Crystal  System  Theory  Remark  Initial-state O 1s binding-energy shift (relative to its element's mean in the defect-free film) [eV]  Initial-state O 1s binding-energy shift (relative to the same atom without the defect) [eV]
amorphous InGaZnO4 cooled from the melt at 270 K/ps  O atom (of a hydroxyl; neighbours Ga at 1.90 Å (which has 4 O), In at 2.30 Å (6 O); H at 0.971 Å; 0.97 Å from the defect) at interstitial H (charge -1; as a hydroxyl; nearest metals Ga at 2.4 Å, In at 2.6 Å, In at 2.6 Å, Zn at 3.0 Å and Ga at 3.2 Å)  DFT-r2SCAN  not checked against measurements; a learned potential made the glass; it may ionize in a larger cell; metals trap two of the electrons, and in HSE06 such forms are almost never as stable as charge +1; includes a lasting rearrangement of the glass; without the cell's charged background, about 0.2 eV higher per unit of positive charge; with the core hole its sign may differ  1.06  1.30